First-principles data

Crystal	Space group	System	Method	Remark	Result
Ca₂PtSnO₆	P2₁/c, no. 14	tin vacancy, in the growth that favours it most	r2SCAN with HSE06 band edges	-	formation energy at the VBM for charge state -3 7.66 eV; formation energy at the VBM for charge state -4 9.41 eV
ScRh₆P₄	P6̄, no. 174	dilute Si impurity	DFT-r2SCAN	it replaces P	enthalpy of dissolution per solute atom at saturation -0.49 eV; volume change of the host lattice 0.4 Å³ per solute atom
MgGeTeO₆	P3̄1c, no. 163	germanium-on-tellurium antisite	r2SCAN with HSE06 band edges	further charges may be stable	(−1/−2) CTL above the VBM 2.75 eV; (−1/−2) CTL below the CBM 1.98 eV
AlN	-	calcium-for-aluminum substitution paired with a lithium-for-aluminum substitution	PBE0	-	metastable (0/−1) CTL above the VBM 2.06 eV; metastable (−1/−2) CTL above the VBM 2.01 eV